W3Mo5N8 in Cm, +1% biaxial strain in the (001) plane
functional: PET-MAD-S 1.6 (machine-learned potential)
total energy per atom referenced to zero strain: 2.736 meV/atom
⟨σ$_{∥}$⟩ (tension positive): 4.285 GPa

BiSb3Se3Te3 in R3m, -2.25% biaxial strain in the (001) plane, other dimensions held
functional: PET-OMAD-S+D3(BJ) (machine-learned potential)
total energy per atom referenced to zero strain: 9.549 meV/atom
⟨σ$_{∥}$⟩ (tension positive): -2.615 GPa

W$_{2}$SSe$_{3}$ in P3m1, trigonal, (0001) biaxial strain, ε = -0.75%
functional: PBE+D3(BJ)
total energy per atom referenced to zero strain: 1.788 meV/atom
⟨σ$_{∥}$⟩ (tension positive): -1.930 GPa

high quartz (SiO$_{2}$), +1% axial strain along [0001] at fixed cross-section
functional: PBE
total energy per atom referenced to zero strain: 0.665 meV/atom
longitudinal stress in uniaxial tension (+) or compression (−): 1.920 GPa

Na4TeO5 in P-1, +3.6% biaxial strain in the (001) plane
functional: MACE-MPA-0 (machine-learned potential)
total energy per atom referenced to zero strain: 9.446 meV/atom
⟨σ$_{∥}$⟩ (tension positive): 2.849 GPa

SnSi$_{3}$Ge$_{4}$ in P3m1, trigonal, +3% shear deformation between [0001] and [1$\bar{1}$00]
functional: PET-OMAD-S (machine-learned potential)
total energy per atom referenced to zero strain: 2.100 meV/atom
shear component of the stress tensor: 0.974 GPa

NaCdSb in Pnma, +2.4% biaxial strain in the (100) plane, other dimensions held
functional: r2SCAN
total energy per atom referenced to zero strain: 8.957 meV/atom
⟨σ$_{∥}$⟩ (tension positive): 2.088 GPa

HfZr in P-6m2, -4.5% biaxial strain in the (0001) plane, other dimensions held
functional: PET-OMAD-S (machine-learned potential)
total energy per atom referenced to zero strain: 61.72 meV/atom
⟨σ$_{∥}$⟩ (tension positive): -10.84 GPa

wurtzite InP in P6$_{3}$mc, hexagonal, uniaxial strain ε = -1.6% along [1$\bar{1}$00]
functional: SevenNet-l3i5 (machine-learned potential)
total energy per atom referenced to zero strain: 2.033 meV/atom
longitudinal stress in uniaxial tension (+) or compression (−): -1.539 GPa

Nb$_{3}$CN$_{2}$ in P$\bar{3}$m1, trigonal, (0001) biaxial strain, ε = +2.4%
functional: PET-MAD-S 1.6 (machine-learned potential)
total energy per atom referenced to zero strain: 8.565 meV/atom
⟨σ$_{∥}$⟩ (tension positive): 5.451 GPa

NaLiTaVO$_{6}$ in R3, rhombohedral, (11$\bar{2}$0) biaxial strain, ε = -2.4%
functional: PET-OMAD-S+D3(BJ) (machine-learned potential)
total energy per atom referenced to zero strain: 8.857 meV/atom
⟨σ$_{∥}$⟩ (tension positive): -5.895 GPa

FeCoNi in Amm2, orthorhombic, (001) biaxial strain, ε = -1.5%
functional: MACE-MPA-0 (machine-learned potential)
total energy per atom referenced to zero strain: 5.170 meV/atom
⟨σ$_{∥}$⟩ (tension positive): -5.013 GPa

SiSn in P3m1, trigonal, (11$\bar{2}$0) biaxial strain, ε = +2%
functional: GFN1-xTB (tight binding)
total energy per atom referenced to zero strain: 6.686 meV/atom
⟨σ$_{∥}$⟩ (tension positive): 1.902 GPa

3C-SiC, +3% shear deformation between [001] and [110]
functional: PET-OMAD-S (machine-learned potential)
total energy per atom referenced to zero strain: 6.464 meV/atom
shear component of the stress tensor: 6.679 GPa

LaOBiS2, sheet, +1.6% biaxial strain in its plane
functional: PBE
total energy per atom referenced to zero strain: 5.068 meV/atom
mean normal membrane stress (tension positive): 3.216 N/m

B1 CsI, (001) biaxial strain, ε = -1.5%
functional: PET-MAD-S 1.6 (machine-learned potential)
total energy per atom referenced to zero strain: 2.062 meV/atom
⟨σ$_{∥}$⟩ (tension positive): -0.396 GPa

In$_{3}$GaO$_{6}$ in R3, rhombohedral, (0001) biaxial strain, ε = -1.2%
functional: PBE
total energy per atom referenced to zero strain: 3.703 meV/atom
⟨σ$_{∥}$⟩ (tension positive): -4.000 GPa

SiGe in Imm2, orthorhombic, (001) biaxial strain, ε = -2%
functional: PBE
total energy per atom referenced to zero strain: 10.21 meV/atom
⟨σ$_{∥}$⟩ (tension positive): -3.778 GPa

PtSSe, 2D form, strained +1.6% along both in-plane axes
functional: rVV10
total energy per atom referenced to zero strain: 5.631 meV/atom
mean normal membrane stress (tension positive): 1.443 N/m

PbGe$_{4}$Se$_{3}$Te$_{2}$ in R3m, rhombohedral, (0001) biaxial strain, ε = +2.4%
functional: optB88-vdW
total energy per atom referenced to zero strain: 7.209 meV/atom
⟨σ$_{∥}$⟩ (tension positive): 1.700 GPa

InAlN$_{2}$ in P3m1, trigonal, +1% axial strain along [0001] at fixed cross-section
functional: SevenNet-l3i5 (machine-learned potential)
total energy per atom referenced to zero strain: 1.171 meV/atom
longitudinal stress in uniaxial tension (+) or compression (−): 2.814 GPa

rock-salt MgSe in Fm-3m, -0.75% uniaxial strain along [110]
functional: PBE
total energy per atom referenced to zero strain: 0.381 meV/atom
longitudinal stress in uniaxial tension (+) or compression (−): -0.781 GPa

Li2TaNbO6 in R-3, +2.4% uniaxial strain along [1-100]
functional: PBE
total energy per atom referenced to zero strain: 3.862 meV/atom
longitudinal stress in uniaxial tension (+) or compression (−): 5.008 GPa

ZnSiPAs in R3m, -2% biaxial strain in the (0001) plane
functional: SevenNet-l3i5 (machine-learned potential)
total energy per atom referenced to zero strain: 5.274 meV/atom
⟨σ$_{∥}$⟩ (tension positive): -2.049 GPa